DFT results

Calculations on tetragonal Zn₂GeSe₄ [P4̄2m, tetragonal] with r2SCAN+rVV10 yield a net moment of 0.0 μB per atom.
With r2SCAN+rVV10, we obtain for tetragonal AgGaSnSe₄ [I4̄, tetragonal] a static permittivity of 10.
Calculations on demicheleite-(Br) (bismuth sulfide bromide) [Pnma, orthorhombic] with r2SCAN, averaged at 300 K yield a mean hole mass of 1.53 mₑ.
Calculations on cubic NbRu₃H [Pm3̄m, cubic] with r2SCAN yield a net moment of 0.0 μB per atom.
Calculations on ZnC2O4 [P21/c] with HSE06 yield a theoretical band gap of 5.1 eV.
Calculations on cubic V₃Sn [Pm3̄n, cubic] with r2SCAN yield a spin polarisation of the current, negative for the minority spin of 0.0 %, a lowest plasma frequency of any direction of 0.48 eV, a highest plasma frequency of any direction of 0.48 eV, a resistivity times mean free path of 252.3 10⁻¹⁶ Ω m², a resistivity times mean free path, along the best axis of 252.3 10⁻¹⁶ Ω m² and a resistivity times mean free path, along the worst axis of 252.3 10⁻¹⁶ Ω m².
With PBEsol, we obtain for cubic AgMoO₃ [Pm3̄m, cubic] (wavelength: 633, thickness: 200) a least plasma energy over polarisations of 4.92 eV, a width of the clear window above the lowest plasmon of 0.00 eV, a reflectance at 633 nm of 13 %, a plasmonic quality −ε1/ε2 at 633 nm of 0.00, a lightness L* of 51 and a redness a* of -6.
With PBEsol, from the optical spectrum, we obtain for NbTe [Fm-3m] (wavelength: 633, thickness: 10) a plasma energy of the free electrons of 5.06 eV.
With DD-r2SCANH with spin-orbit coupling, we obtain for BaScHO2 [P4/mmm] a theoretical band gap of 4.5 eV.
With r2SCAN with independent particles and HSE06's gap, where absorption reaches 1 per μm, we obtain for NaAg3O2 [Ibam] (remark: 0.50 eV above the gap) a photon energy at which absorption reaches 1 per μm of 2.28 eV.
Calculations on rhombohedral potassium hydrogen sulfide (KHS) [R3m, rhombohedral] with time-dependent LDA yield a main peak of electron energy loss by TDDFT of 25.6 eV.
With r2SCAN+rVV10, we obtain for monoclinic RbBSe₃ [P2₁/c, monoclinic] a change of the mean refractive index with pressure of 60.31 10⁻³ per GPa, a largest stress-optic coefficient of 38.97 per TPa, a largest acousto-optic figure of merit for longitudinal sound of 99.7 10⁻¹⁵ s³/kg and a largest Brillouin figure n⁷p²/ρv of 1817.5 10⁻⁹ m² s/kg.